Simulation summary

KLiSnF₆ (P-31c, #163) by r2SCAN shifted to the HSE06 gap → refractive index at 589 nm (across c) 1.39, refractive index at 589 nm (along c) 1.38
BaBeO₂ (P3₁21, #152) by r2SCAN shifted to the HSE06 gap → refractive index at 589 nm (across c) 1.86, refractive index at 589 nm (along c) 1.88
RbTl₂PaSe₄ (P2/m, #10) by r2SCAN+rVV10 shifted to the HSE06 gap → refractive index at 589 nm (nearly perpendicular to the ab plane) 2.72, refractive index at 589 nm (along b) 3.03, refractive index at 589 nm (at 6° from a) 3.43
AgBiMo₂O₈ (I-4m2, #119) by r2SCAN shifted to the HSE06 gap → refractive index at 589 nm (across c) 2.17, refractive index at 589 nm (along c) 2.33
Li₅SbS₃I₂ (Pnnm, #58) by r2SCAN shifted to the HSE06 gap → refractive index at 589 nm (along a) 2.10, refractive index at 589 nm (along b) 2.19, refractive index at 589 nm (along c) 2.17
Rb₃NdTm₂Se₆ (C2/m, #12) by r2SCAN+rVV10 shifted to the HSE06 gap → refractive index at 589 nm (perpendicular to the ab plane) 2.31, refractive index at 589 nm (along b) 2.45, refractive index at 589 nm (along a) 2.46
TlNpTaO₆ (Imma, #74) by r2SCAN shifted to the HSE06 gap → refractive index at 589 nm (along a) 2.20, refractive index at 589 nm (along b) 2.22, refractive index at 589 nm (along c) 2.20
CsCuNiCl₆ (C2, #5) by r2SCAN+U+rVV10 shifted to the HSE06 gap → refractive index at 589 nm (along b) 0.87, refractive index at 589 nm (at 36° from a) 1.66, refractive index at 589 nm (at 42° from c) 1.84